First-principles data

PBEsol predicts that the W/W via interface, bcc (110) on both sides, with 7 N atoms/nm² at the interface (lower layer first, close-packed rows parallel) (remark: the same calculation in r2SCAN missed its lab check; an idealized interface) has a work of separation at the weakest cut of 4.57 J/m2.